We ran a mean-field microkinetic model on r2SCAN+rVV10//rev-vdW-DF2 (worse than guessing on published processes) on two-step thermal ALD of TiSi₂ (TiCl₄ → SiH₂Cl₂) on the Si-terminated (021) face of C49-TiSi₂ (axis convention a < c < b) (doses: 10 Pa for 2 s then 100 Pa for 10 s, with 5 s purges) (remark: this model missed its lab check; saturation is unsure, as dense layers rebuild the surface; no growth of TiSi2, with solid TiCl3 favoured; that may be false, as this functional puts deposition too far uphill) and found that its net Si growth per cycle at 100 °C is 0.00 atoms/nm², its net Ti growth per cycle at 100 °C is 0.00 atoms/nm², its net Si growth per cycle at 200 °C is 0.00 atoms/nm² and its net Ti growth per cycle at 200 °C is 0.00 atoms/nm².
When thermal ALD of TaSi₂ on Si-terminated TaSi₂(101̄2) using TaI₅ and then SiH₃N(CH₃)₂ (doses: 10 Pa for 2 s then 100 Pa for 10 s, with 5 s purges) is calculated with a mean-field microkinetic model on rev-vdW-DF2 (worse than guessing on published processes) (remark: this model missed its lab check; growth from the precursor alone may be false; some by-products' volatility is assumed; saturation is unsure, as dense layers rebuild the surface; no growth of TaSi2, with solid Si3N4 favoured; that may be false, as this functional puts deposition too far uphill), the net Si growth per cycle at 100 °C is 0.00 atoms/nm² and the net Ta growth per cycle at 100 °C is 0.00 atoms/nm².
We ran a mean-field microkinetic model on optB88-vdW//rev-vdW-DF2 (worse than guessing on published processes) on thermal ALD of WSi₂ on Si-terminated tetragonal WSi₂(112) using WCl₆ and then SiH₄ (doses: 10 Pa for 2 s then 100 Pa for 10 s, with 5 s purges) (remark: this model missed its lab check; some by-products' volatility is assumed; saturation is unsure, as dense layers rebuild the surface; no growth of WSi2; that may be false, as this functional puts deposition too far uphill) and found that its net Si growth per cycle at 200 °C is 0.00 atoms/nm² and its net W growth per cycle at 200 °C is 0.00 atoms/nm².